Computed values

r2SCAN meta-GGA gives CuAu7Ga2Sb2 (No. 139) a plasma energy ħω_p of 5.77 eV, an rms electron group velocity at EF of 9.08 ×10⁵ m/s, a product of resistivity and mean free path of 14.8 ×10⁻¹⁶ Ω m², an ωp,min of 2.92 eV, a ħω_p (max) of 6.76 eV and a resistivity × MFP along the best axis of 10.9 ×10⁻¹⁶ Ω m².
r2SCAN meta-GGA predicts that Ni7PdPt3 (No. 1) has a plasma energy ħω_p of 4.85 eV, an rms electron group velocity at EF of 3.19 ×10⁵ m/s, a product of resistivity and mean free path of 9.12 ×10⁻¹⁶ Ω m², an ωp,min of 4.63 eV, a ħω_p (max) of 5.03 eV and a resistivity × MFP along the best axis of 8.58 ×10⁻¹⁶ Ω m².
r2SCAN meta-GGA gives RuAgSn4 (No. 140) a plasma energy ħω_p of 3.58 eV, an rms electron group velocity at EF of 5.13 ×10⁵ m/s, a product of resistivity and mean free path of 21.2 ×10⁻¹⁶ Ω m², an ωp,min of 3.44 eV, a ħω_p (max) of 3.84 eV and a resistivity × MFP along the best axis of 18.6 ×10⁻¹⁶ Ω m².
r2SCAN meta-GGA predicts that ScPd2 (No. 12) has a plasma energy ħω_p of 4.18 eV, an rms electron group velocity at EF of 5.11 ×10⁵ m/s, a product of resistivity and mean free path of 15.7 ×10⁻¹⁶ Ω m², an ωp,min of 3.92 eV, a ħω_p (max) of 4.60 eV and a resistivity × MFP along the best axis of 13.2 ×10⁻¹⁶ Ω m².
r2SCAN+rVV10 gives HgSnBi2 (No. 166) a plasma energy ħω_p of 8.29 eV, an rms electron group velocity at EF of 12.3 ×10⁵ m/s, a product of resistivity and mean free path of 9.23 ×10⁻¹⁶ Ω m², an ωp,min of 8.07 eV, a ħω_p (max) of 8.72 eV and a resistivity × MFP along the best axis of 8.55 ×10⁻¹⁶ Ω m².
r2SCAN meta-GGA predicts that SrZn5 (No. 62) has a plasma energy ħω_p of 3.71 eV, an rms electron group velocity at EF of 5.13 ×10⁵ m/s, a product of resistivity and mean free path of 20.2 ×10⁻¹⁶ Ω m², an ωp,min of 3.57 eV, a ħω_p (max) of 3.83 eV and a resistivity × MFP along the best axis of 19.7 ×10⁻¹⁶ Ω m².
r2SCAN meta-GGA predicts that Y2Co3Si5 (No. 72) has a plasma energy ħω_p of 2.69 eV, an rms electron group velocity at EF of 3.01 ×10⁵ m/s, a product of resistivity and mean free path of 22.2 ×10⁻¹⁶ Ω m², an ωp,min of 2.39 eV, a ħω_p (max) of 2.98 eV and a resistivity × MFP along the best axis of 19.0 ×10⁻¹⁶ Ω m².
r2SCAN meta-GGA gives Y2PdPt5 (No. 55) a plasma energy ħω_p of 4.23 eV, an rms electron group velocity at EF of 4.38 ×10⁵ m/s, a product of resistivity and mean free path of 14.3 ×10⁻¹⁶ Ω m², an ωp,min of 3.95 eV, a ħω_p (max) of 4.46 eV and a resistivity × MFP along the best axis of 13.3 ×10⁻¹⁶ Ω m².
r2SCAN meta-GGA predicts that MgPd6Au5 (Cmmm) has a plasma energy ħω_p of 5.22 eV, an rms electron group velocity at EF of 7.87 ×10⁵ m/s, a product of resistivity and mean free path of 15.4 ×10⁻¹⁶ Ω m², an ωp,min of 5.16 eV, a ħω_p (max) of 5.33 eV and a resistivity × MFP along the best axis of 15.0 ×10⁻¹⁶ Ω m².
r2SCAN meta-GGA gives YNiRuSi2 (No. 119) a plasma energy ħω_p of 4.15 eV, an rms electron group velocity at EF of 4.69 ×10⁵ m/s, a product of resistivity and mean free path of 14.9 ×10⁻¹⁶ Ω m², an ωp,min of 3.67 eV, a ħω_p (max) of 4.96 eV and a resistivity × MFP along the best axis of 11.8 ×10⁻¹⁶ Ω m².
r2SCAN meta-GGA gives Zr2TaC3 (Pnma) a plasma energy ħω_p of 4.85 eV, an rms electron group velocity at EF of 7.08 ×10⁵ m/s, a product of resistivity and mean free path of 15.4 ×10⁻¹⁶ Ω m², an ωp,min of 4.65 eV, a ħω_p (max) of 5.16 eV and a resistivity × MFP along the best axis of 13.3 ×10⁻¹⁶ Ω m².
r2SCAN meta-GGA gives ScMo2Al (P4mm) a plasma energy ħω_p of 3.23 eV, an rms electron group velocity at EF of 4.41 ×10⁵ m/s, a product of resistivity and mean free path of 21.3 ×10⁻¹⁶ Ω m², an ωp,min of 1.96 eV, a ħω_p (max) of 3.70 eV and a resistivity × MFP along the best axis of 16.3 ×10⁻¹⁶ Ω m².
r2SCAN meta-GGA gives LaHfTaN3 (No. 11) a plasma energy ħω_p of 2.74 eV, an rms electron group velocity at EF of 3.68 ×10⁵ m/s, a product of resistivity and mean free path of 25.2 ×10⁻¹⁶ Ω m², an ωp,min of 1.96 eV, a ħω_p (max) of 3.52 eV and a resistivity × MFP along the best axis of 15.7 ×10⁻¹⁶ Ω m².
r2SCAN+rVV10 predicts that AgPdTe4 (P2/m) has a plasma energy ħω_p of 5.48 eV, an rms electron group velocity at EF of 8.04 ×10⁵ m/s, a product of resistivity and mean free path of 14.0 ×10⁻¹⁶ Ω m², an ωp,min of 3.58 eV, a ħω_p (max) of 6.36 eV and a resistivity × MFP along the best axis of 10.9 ×10⁻¹⁶ Ω m².
r2SCAN meta-GGA gives Ba7PtAu3 (No. 8) a plasma energy ħω_p of 1.58 eV, an rms electron group velocity at EF of 2.30 ×10⁵ m/s, a product of resistivity and mean free path of 48.2 ×10⁻¹⁶ Ω m², an ωp,min of 1.48 eV, a ħω_p (max) of 1.67 eV and a resistivity × MFP along the best axis of 46.3 ×10⁻¹⁶ Ω m².
r2SCAN+rVV10 predicts that CuIn2Se4 (No. 12) has a plasma energy ħω_p of 2.56 eV, an rms electron group velocity at EF of 5.69 ×10⁵ m/s, a product of resistivity and mean free path of 44.0 ×10⁻¹⁶ Ω m², an ωp,min of 0.53 eV, a ħω_p (max) of 3.28 eV and a resistivity × MFP along the best axis of 28.0 ×10⁻¹⁶ Ω m².
r2SCAN meta-GGA predicts that Au10Ga2Bi (P-1) has a plasma energy ħω_p of 4.86 eV, an rms electron group velocity at EF of 7.43 ×10⁵ m/s, a product of resistivity and mean free path of 16.5 ×10⁻¹⁶ Ω m², an ωp,min of 4.52 eV, a ħω_p (max) of 5.10 eV and a resistivity × MFP along the best axis of 15.2 ×10⁻¹⁶ Ω m².
r2SCAN+rVV10 predicts that AuSn4Se2S (No. 10) has a plasma energy ħω_p of 4.68 eV, an rms electron group velocity at EF of 8.29 ×10⁵ m/s, a product of resistivity and mean free path of 20.0 ×10⁻¹⁶ Ω m², an ωp,min of 4.52 eV, a ħω_p (max) of 4.96 eV and a resistivity × MFP along the best axis of 17.2 ×10⁻¹⁶ Ω m².
r2SCAN meta-GGA gives Sc4CoRu2In (No. 166) a plasma energy ħω_p of 2.25 eV, an rms electron group velocity at EF of 2.61 ×10⁵ m/s, a product of resistivity and mean free path of 27.8 ×10⁻¹⁶ Ω m², an ωp,min of 1.97 eV, a ħω_p (max) of 2.37 eV and a resistivity × MFP along the best axis of 25.2 ×10⁻¹⁶ Ω m².
r2SCAN meta-GGA gives Y2Pt6Sn (No. 12) a plasma energy ħω_p of 3.45 eV, an rms electron group velocity at EF of 4.74 ×10⁵ m/s, a product of resistivity and mean free path of 20.6 ×10⁻¹⁶ Ω m², an ωp,min of 3.12 eV, a ħω_p (max) of 3.79 eV and a resistivity × MFP along the best axis of 17.0 ×10⁻¹⁶ Ω m².
r2SCAN meta-GGA predicts that EuYRh2B2N2 (P4mm) has a plasma energy ħω_p of 3.42 eV, an rms electron group velocity at EF of 3.24 ×10⁵ m/s, a product of resistivity and mean free path of 18.2 ×10⁻¹⁶ Ω m², an ωp,min of 2.25 eV, a ħω_p (max) of 3.87 eV and a resistivity × MFP along the best axis of 15.1 ×10⁻¹⁶ Ω m².
r2SCAN meta-GGA gives YAuIn2 (P4/mmm) a plasma energy ħω_p of 6.18 eV, an rms electron group velocity at EF of 8.78 ×10⁵ m/s, a product of resistivity and mean free path of 11.8 ×10⁻¹⁶ Ω m², an ωp,min of 5.59 eV, a ħω_p (max) of 6.46 eV and a resistivity × MFP along the best axis of 10.9 ×10⁻¹⁶ Ω m².
r2SCAN meta-GGA gives CeCdSn2 (No. 123) a plasma energy ħω_p of 4.94 eV, an rms electron group velocity at EF of 5.97 ×10⁵ m/s, a product of resistivity and mean free path of 13.8 ×10⁻¹⁶ Ω m², an ωp,min of 4.90 eV, a ħω_p (max) of 5.03 eV and a resistivity × MFP along the best axis of 13.2 ×10⁻¹⁶ Ω m².
r2SCAN meta-GGA gives Nb2Rh5Ga (No. 55) a plasma energy ħω_p of 1.78 eV, an rms electron group velocity at EF of 3.20 ×10⁵ m/s, a product of resistivity and mean free path of 53.0 ×10⁻¹⁶ Ω m², an ωp,min of 1.53 eV, a ħω_p (max) of 2.19 eV and a resistivity × MFP along the best axis of 35.5 ×10⁻¹⁶ Ω m².